* barium zirconium titanium oxide (Ba3ZrTi2O9) in No. 25, [100]–[010] shear strain: +3.38%: PET-MAD-S 1.6 (machine-learned potential) energy relative to the unstrained cell 1.926 meV/atom, shear stress 3.491 GPa
* hafnium niobium carbide (Hf3Nb3C5) in No. 8, (100)-plane biaxial strain: -2%: MACE-MPA-0 (machine-learned potential) energy relative to the unstrained cell 15.82 meV/atom, mean in-plane stress, positive in tension -10.13 GPa
* LiAu3 in I4/mmm, +1.5% biaxial strain in the (001) plane: PET-MAD-S 1.6 (machine-learned potential) energy relative to the unstrained cell 1.980 meV/atom, mean in-plane stress, positive in tension 1.145 GPa
* K3TaNb2O9 in P4mm, +3% uniaxial strain along [110]: PBEsol energy relative to the unstrained cell 8.915 meV/atom, uniaxial stress, positive in tension 7.699 GPa
* Nb-Bi compound NbBi in No. 109, (001)-plane biaxial strain: -0.8%: LDA energy relative to the unstrained cell 1.905 meV/atom, mean in-plane stress, positive in tension -1.736 GPa
* copper thallium selenide (CuTlSe2) in No. 122, (001)-plane biaxial strain: +1.5%: MACE-MPA-0 (machine-learned potential) energy relative to the unstrained cell 1.425 meV/atom, mean in-plane stress, positive in tension 0.575 GPa
* Sc2Ge2Se2S3 in No. 156, (0001)-plane biaxial strain: +1%: PBEsol0 (remark: doubtful: it includes the strain energy of another functional's geometry) energy relative to the unstrained cell 8.708 meV/atom
* tetragonal barium titanate in No. 99, uniaxial strain ∥ [100]: +1%: PBE energy relative to the unstrained cell 0.744 meV/atom, uniaxial stress, positive in tension 1.799 GPa
* PtSeTe in P3m1, +1.2% uniaxial strain along [11-20]: MACE-MPA-0 (machine-learned potential) (remark: doubtful: it relaxed to a cell whose proportions differ from the given one's by over 8%) energy relative to the unstrained cell 0.995 meV/atom, uniaxial stress, positive in tension 1.124 GPa
* Co-Cu compound Co7Cu in No. 12, uniaxial strain ∥ [001]: +1%: MACE-MPA-0 (machine-learned potential) energy relative to the unstrained cell 0.550 meV/atom, uniaxial stress, positive in tension 1.621 GPa
* ordered Hf0.25Ti0.75Si in No. 47, (010)-plane biaxial strain: +0.5%: PET-MAD-S 1.6 (machine-learned potential) energy relative to the unstrained cell 0.400 meV/atom, mean in-plane stress, positive in tension 0.833 GPa
* ordered HfSn0.5Si0.5O4 in No. 119, (100)-plane biaxial strain: +3%: r2SCAN+D3(BJ)-ATM energy relative to the unstrained cell 23.38 meV/atom, mean in-plane stress, positive in tension 10.21 GPa
* Y-Co-Ga compound Y2CoGa8 in No. 123, (110)-plane biaxial strain: +0.8%: MACE-MPA-0 (machine-learned potential) energy relative to the unstrained cell 1.109 meV/atom, mean in-plane stress, positive in tension 1.198 GPa
* MoO2Br2 (molybdenum dibromide dioxide), two-dimensional (2D) nanosheet, in-plane εxx = εyy = +0.5%: optB88-vdW energy relative to the unstrained cell 0.377 meV/atom, mean in-plane stress, positive in tension 0.454 N/m
* ordered Ba0.5Sr0.5TiO3 in No. 225, (001)-plane biaxial strain: +0.5%: rigid-ion Morse (force field) energy relative to the unstrained cell 0.439 meV/atom, mean in-plane stress, positive in tension 1.121 GPa
* WN (tungsten mononitride) in No. 194, under biaxial strain of -4.5% in the (0001) plane, other dimensions fixed: PET-OMat-S (machine-learned potential) energy relative to the unstrained cell 130.2 meV/atom, mean in-plane stress, positive in tension -50.11 GPa
* magnesium cadmium zinc oxide (MgCd2Zn3O6) in No. 156, under biaxial strain of +2% in the (0001) plane, other dimensions fixed: MACE-MPA-0 (machine-learned potential) energy relative to the unstrained cell 7.641 meV/atom, mean in-plane stress, positive in tension 4.261 GPa
* ordered In0.75Ga0.25N in No. 215, under biaxial strain of +1.5% in the (001) plane, other dimensions fixed: PBEsol energy relative to the unstrained cell 5.762 meV/atom, mean in-plane stress, positive in tension 4.391 GPa
* yttrium scandium gallium nitride (Y3Sc2GaN6) in No. 156, (11-20)-plane biaxial strain: -1.6%: MACE-MPA-0 (machine-learned potential) energy relative to the unstrained cell 7.597 meV/atom, mean in-plane stress, positive in tension -6.125 GPa
* Ti-Ta-Al compound Ti3TaAl8 in No. 44, (010)-plane biaxial strain: -1%: EAM (force field) (remark: doubtful: it relaxed to a cell whose proportions differ from the given one's by over 8%) energy relative to the unstrained cell 0.640 meV/atom, mean in-plane stress, positive in tension -0.618 GPa
* cubic K2SnBr6 in Fm-3m, +0.8% biaxial strain in the (001) plane: SevenNet-0 (machine-learned potential) energy relative to the unstrained cell 0.163 meV/atom, mean in-plane stress, positive in tension 0.086 GPa
* titanium zirconium tantalum selenide (TiZr2TaSe8) in No. 12, (100)-plane biaxial strain: +0.75%: PBE+D3(BJ) energy relative to the unstrained cell 0.933 meV/atom, mean in-plane stress, positive in tension 0.925 GPa
* ordered W0.5Mo0.5Te2, two-dimensional (2D) nanosheet, uniaxial strain of +1.5% in the sheet plane, transverse to the shortest primitive vector: PET-OMat-S (machine-learned potential) energy relative to the unstrained cell 1.806 meV/atom, uniaxial stress, positive in tension 1.085 N/m
* Ti3CN2 in No. 71, under biaxial strain of +2.4% in the (010) plane, other dimensions fixed: MACE-MPA-0 (machine-learned potential) energy relative to the unstrained cell 22.63 meV/atom, mean in-plane stress, positive in tension 14.47 GPa